monoclinic Ti₅Co₆Cu (C2/m) by r²SCAN => lattice constant a 7.333 angstrom, unit-cell parameter b 12.04 angstrom, lattice parameter c 4.045 angstrom
cubic TiFeCoIn (F4̄3m) by r²SCAN => lattice constant a 6.011 angstrom, crystal density 8.487 g/cm3, avg. NN distance r_NN 2.603 angstrom, mean separation ⟨d⟩ between cobalt and its 8 closest neighbors 2.603 angstrom
trigonal La₆IrTe₂ (P31m) by r²SCAN => lattice constant a 8.851 angstrom, lattice parameter c 4.098 angstrom
tetragonal Ti₂MnRh₂CoAl₂ (P4̄m2) by r²SCAN => lattice constant a 4.198 angstrom, lattice parameter c 5.952 angstrom
tetragonal ordered Zr₀.₇₅Ti₀.₂₅Rh (P4/mmm) by r²SCAN (remark: doubtful: the k-mesh, or the interpolation on it, may be too coarse) => lattice constant a 3.155 angstrom, lattice parameter c 13.57 angstrom
stannite Cu₂HgGeS₄ (I4̄2m), substitutional Ni impurity at the Hg site, substituted fraction x = 1/4 by r²SCAN => lattice constant a 5.438 angstrom, lattice parameter c 10.47 angstrom, ⟨d_NN⟩ (dopant site, 4-fold coordination) 2.291 angstrom, per-atom volume change ΔV/V_0 -2.705 %
monoclinic Mo₄SSe₂Te₅ (Cm) by r2SCAN+rVV10 => lattice constant a 28.24 angstrom, unit-cell parameter b 3.433 angstrom, lattice parameter c 5.939 angstrom
tetragonal Zr₂CrIr₂CuAl₂ (P4̄m2), substitutional In impurity at the Ir site (site 2 of 2), substituted fraction x = 1/8 by r²SCAN => lattice constant a 4.485 angstrom, lattice parameter c 6.355 angstrom, ⟨d_NN⟩ (dopant site, 8-fold coordination) 2.843 angstrom, per-atom volume change ΔV/V_0 1.488 %
2H-YCuO₂, substitutional Br impurity at the O site, substituted fraction x = 1/16 by r²SCAN => lattice constant a 3.568 angstrom, lattice parameter c 11.27 angstrom, average distance from the dopant site to its nearest neighbor 2.466 angstrom, per-atom volume change ΔV/V_0 1.351 %
wurtzite boron phosphide, substitutional Sb impurity at the B site, substituted fraction x = 1/36 by r²SCAN => lattice constant a 3.225 angstrom, lattice parameter c 5.319 angstrom, ⟨d_NN⟩ (dopant site, 4-fold coordination) 2.387 angstrom, per-atom volume change ΔV/V_0 2.568 %
hexagonal InGaO₃, substitutional Se impurity at the O site (4-fold site), substituted fraction x = 1/18 by r²SCAN => lattice constant a 3.349 angstrom, lattice parameter c 12.50 angstrom, ⟨d_NN⟩ (dopant site, 4-fold coordination) 2.456 angstrom, per-atom volume change ΔV/V_0 5.503 %
trigonal Pd₂Au₃In₃ (P31m), substitutional Ni impurity at the Au site, substituted fraction x = 1/9 by r²SCAN => lattice constant a 7.180 angstrom, lattice parameter c 3.255 angstrom, ⟨d_NN⟩ (dopant site, 12-fold coordination) 2.940 angstrom, per-atom volume change ΔV/V_0 -1.701 %